PdCu7Sr8 (No. 25) (pair in the middle configuration) was studied in r2SCAN (remark: doubtful), where its interaction energy of the pair (negative for attraction) equals 0.096 eV.

CoCr7Mo2Sc2 (No. 4) (pair in the middle configuration) was studied in LDA (remark: doubtful: it includes the strain energy of another functional's geometry), where its interaction energy of the pair (negative for attraction) equals -0.140 eV.

Within r²SCAN+rVV10, In15Ga9Te12As2Se10 (Cm) (close pair) (remark: doubtful: the reference from which the result counts may be unsound) is found to have an interaction energy of the pair (negative for attraction) of -0.128 eV.

Within B3LYP, Pt3Cs6CP5 (No. 1) (pair in the middle configuration) (remark: doubtful: it includes the strain energy of another functional's geometry) is found to have an interaction energy of the pair (negative for attraction) of -0.454 eV.

Ta2ZnSO5 (No. 38) (two dopants in close proximity) was studied in MACE-MPA-0 (machine-learned potential), where its interaction energy of the pair (negative for attraction) equals -0.858 eV.

Within r²SCAN+SOC, MgIn8Se7 (No. 8) (two dopants in close proximity) (remark: doubtful: it includes the strain energy of another functional's geometry) is found to have an interaction energy of the pair (negative for attraction) of -1.332 eV.

Within PET-OMat-S (machine-learned potential), Mn2Li4Br7Cl (No. 44) (well-separated dopants) is found to have an interaction energy of the pair (negative for attraction) of 0.000 eV.

Bi2Au4LaBa9 (No. 12) (pair in the middle configuration) was studied in HSE06 (remark: doubtful: it includes the strain energy of another functional's geometry), where its interaction energy of the pair (negative for attraction) equals 0.001 eV.